First-principles data

| Crystal | Symmetry | Case | Functional | Remark | Result |
|---|---|---|---|---|---|
| diamond cubic Si | Fd-3m, No. 227 | substitutional Ba impurity, q = +1, S = 1/2, Ba relaxed off-site, no electron-phonon scattering | r2SCAN + T-matrix and Boltzmann transport | this method missed its lab check on dopants that give free carriers; leaves out scattering by the defect's spin or reorientation; rough, as an atom is too loosely held to be harmonic | critical defect concentration for a 10% drop in κ_L at 300 K 1.1e+18 cm⁻³; critical defect concentration for a 50% drop in κ_L at 300 K 2e+19 cm⁻³ |
| zinc blende SiC | - | Cr at an interstitial site, +1 charge state with 5 unpaired e⁻, excluding scattering by free carriers | r2SCAN + T-matrix and Boltzmann transport | this method missed its lab check on dopants that give free carriers; the defect's scattering is probably a little low; leaves out scattering by the defect's spin or reorientation; may not be converged in the phonon mesh | critical defect concentration for a 10% drop in κ_L at 300 K 3.8e+18 cm⁻³; critical defect concentration for a 50% drop in κ_L at 300 K 6.7e+19 cm⁻³ |
| wurtzite GaN | P63mc | Ni on Ga's site, charge -1, 2 unpaired electrons, no free-carrier scattering, averaged over directions | HSE06 (partly with r2SCAN force constants) + T-matrix and Boltzmann transport | the same calculation in r2SCAN missed its lab check on dopants that give free carriers; the defect's scattering is probably a little low; leaves out scattering by the defect's spin or reorientation; from a small supercell, whose images affect the defect strongly | critical defect concentration for a 10% drop in κ_L at 300 K 8.8e+18 cm⁻³; critical defect concentration for a 50% drop in κ_L at 300 K 1.3e+20 cm⁻³ |
| wurtzite InN | - | substitutional Ta impurity at the In site, q = +2, without phonon-carrier scattering, orientational average | r2SCAN + T-matrix and Boltzmann transport | this method missed its lab check on dopants that give free carriers; the defect's scattering is probably a little low | critical defect concentration for a 10% drop in κ_L at 300 K 1.2e+19 cm⁻³; critical defect concentration for a 50% drop in κ_L at 300 K 1.7e+20 cm⁻³ |
| zinc blende GaAs | F-43m, No. 216 | Pt at an interstitial site, charge-neutral | r2SCAN + T-matrix and Boltzmann transport | this method missed its lab check; rough, as an atom is too loosely held to be harmonic | critical defect concentration for a 10% drop in κ_L at 300 K 3.4e+18 cm⁻³; critical defect concentration for a 50% drop in κ_L at 300 K 5.5e+19 cm⁻³ |
| bixbyite In2O3 | - | substitutional Se impurity at the O site, net charge +4, off-centre Se in the optimised geometry, akin to an interstitial with an adjacent vacancy, scattering by mobile carriers omitted | r2SCAN + T-matrix and Boltzmann transport | this method missed its lab check on dopants that give free carriers; the defect's scattering is probably a little low | critical defect concentration for a 10% drop in κ_L at 300 K 7.7e+18 cm⁻³; critical defect concentration for a 50% drop in κ_L at 300 K 1.4e+20 cm⁻³ |
| monoclinic HfO2 | - | Mg at an interstitial site, q = +2, without phonon-carrier scattering, orientational average | PBEsol (partly with r2SCAN force constants) + T-matrix and Boltzmann transport | the same calculation in r2SCAN missed its lab check on dopants that give free carriers; the defect's scattering is probably a little low; the host's anharmonic force constants fit less well than usual | critical defect concentration for a 10% drop in κ_L at 300 K 4.3e+19 cm⁻³; critical defect concentration for a 50% drop in κ_L at 300 K 7.2e+20 cm⁻³ |
| zinc blende Ge0.5Si0.5 | - | substitutional Au impurity at the Si site, ordered approximant, net defect charge +1 e, e-ph scattering omitted | r2SCAN + T-matrix and Boltzmann transport | this method missed its lab check on dopants that give free carriers; rough, as its electronic state depends on the k-points; the real, disordered material conducts heat much less well; sensitive to a small gap between the defect's levels | critical defect concentration for a 10% drop in κ_L at 300 K 2.2e+17 cm⁻³; critical defect concentration for a 50% drop in κ_L at 300 K 6.8e+18 cm⁻³ |
| cubic ZnSe | - | substitutional As impurity at the Se site, q = -1, without phonon-carrier scattering | r2SCAN + T-matrix and Boltzmann transport | this method missed its lab check on dopants that give free carriers; the defect's scattering is probably a little low; the change in the bonds probably reaches beyond the atoms calculated | critical defect concentration for a 10% drop in κ_L at 300 K 2.1e+20 cm⁻³ |
| rutile SnO2 | P4_2/mnm, No. 136 | substitutional Cl impurity at the O site, q = +1, without phonon-carrier scattering, orientational average | PBEsol (partly with r2SCAN force constants) + T-matrix and Boltzmann transport | the same calculation in r2SCAN missed its lab check on dopants that give free carriers; the defect's scattering is probably a little low | critical defect concentration for a 10% drop in κ_L at 300 K 4.4e+19 cm⁻³; critical defect concentration for a 50% drop in κ_L at 300 K 6.8e+20 cm⁻³ |
| wurtzite AlN | - | substitutional Co impurity at the Al site, orientation-averaged, defect charge +1, spin moment 5 μ_B, neglecting scattering by free electrons and holes | HSE06 (partly with r2SCAN force constants) + T-matrix and Boltzmann transport | the same calculation in r2SCAN missed its lab check on dopants that give free carriers; the defect's scattering is probably a little low; leaves out scattering by the defect's spin or reorientation | critical defect concentration for a 10% drop in κ_L at 300 K 9.3e+18 cm⁻³; critical defect concentration for a 50% drop in κ_L at 300 K 1.4e+20 cm⁻³ |
| β-Ga2O3 | C2/m | Rh on Ga's site, octahedral Ga site, neutral, averaged over directions | HSE06 (partly with r2SCAN force constants) + T-matrix and Boltzmann transport | the same calculation in r2SCAN missed its lab check | critical defect concentration for a 10% drop in κ_L at 300 K 4e+20 cm⁻³ |
| zinc blende ZnTe | - | substitutional Sb impurity at the Zn site, q = +1, without phonon-carrier scattering | r2SCAN + T-matrix and Boltzmann transport | this method missed its lab check on dopants that give free carriers; the defect's scattering is probably a little low | critical defect concentration for a 10% drop in κ_L at 300 K 1.2e+18 cm⁻³; critical defect concentration for a 50% drop in κ_L at 300 K 4.9e+19 cm⁻³ |
| AlSb | F-43m, No. 216 | substitutional H impurity at the Sb site, neutral, H relaxed off-center, resembling a vacancy-interstitial pair | r2SCAN + T-matrix and Boltzmann transport | this method missed its lab check; rough, as an atom is too loosely held to be harmonic | critical defect concentration for a 10% drop in κ_L at 300 K 1e+18 cm⁻³; critical defect concentration for a 50% drop in κ_L at 300 K 1.3e+19 cm⁻³ |